Calculated properties

| compound | symmetry | system | functional | remark | result |
|---|---|---|---|---|---|
| RhPtGa4 | P4/mmm, no. 123 | neutral Pt_Rh defect, 48 atoms/cell | GGA-PBEsol | doubtful | near-Fermi-level density of states (DOS, window half-width ≈ 0.4 eV) 0.440 states/eV per atom |
| Nb2MoRu9 | P4/mmm, no. 123 | - | r2SCAN+D3(BJ) | - | near-Fermi-level density of states (DOS, window half-width ≈ 0.4 eV) 1.006 states/eV per atom |
| La4NP2Bi | Cmcm | - | GGA-PBEsol | - | near-Fermi-level density of states (DOS, window half-width ≈ 0.4 eV) 0.252 states/eV per atom |
| Co3PdNi4 | Pm | - | r2SCAN meta-GGA | - | near-Fermi-level density of states (DOS, window half-width ≈ 0.4 eV) 0.972 states/eV per atom; degree of spin polarisation around E_F -71.07 %; maximum spin magnetic moment on a single atom 2.011 μ_B |
| PtIn2 | Fm-3m | Ru substituting for Pt, 1 in 8 | DFT-LDA | - | near-Fermi-level density of states (DOS, window half-width ≈ 0.4 eV) 0.435 states/eV per atom |
| NbCo2Al3 | P4/mmm | neutral Al vacancy (4-fold site), 24-atom cell | HISS | - | near-Fermi-level density of states (DOS, window half-width ≈ 0.4 eV) 0.242 states/eV per atom |
| Ti6CuAl5 | Cmmm, no. 65 | - | r2SCAN meta-GGA | - | near-Fermi-level density of states (DOS, window half-width ≈ 0.4 eV) 0.849 states/eV per atom |
| gamma-Ti3O5 | C2/c, no. 15 | Cu_Ti defect (site 2 of 2), substituted fraction x = 1/12 | r2SCAN meta-GGA | - | near-Fermi-level density of states (DOS, window half-width ≈ 0.4 eV) 0.582 states/eV per atom |
| Co2PtNi | I4/mmm | neutral Ni-on-Pt antisite, 36-atom cell | GGA-PBEsol | - | near-Fermi-level density of states (DOS, window half-width ≈ 0.4 eV) 1.171 states/eV per atom; degree of spin polarisation around E_F -64.32 %; total spin magnetic moment of the cell 41.66 μ_B; maximum spin magnetic moment on a single atom 1.795 μ_B |
| Mg3La4 | Cmmm, no. 65 | - | optB88-vdW | - | near-Fermi-level density of states (DOS, window half-width ≈ 0.4 eV) 1.512 states/eV per atom |
| Nb5Si3 | P6_3/mcm, no. 193 | Pt_Si defect, substituted fraction x = 1/12 | r2SCAN+rVV10 | - | near-Fermi-level density of states (DOS, window half-width ≈ 0.4 eV) 0.638 states/eV per atom |
| InGa3N2Sb2 | R3m | neutral Ga vacancy (next to 4 Sb), 32-atom cell | r2SCAN meta-GGA | - | near-Fermi-level density of states (DOS, window half-width ≈ 0.4 eV) 0.178 states/eV per atom |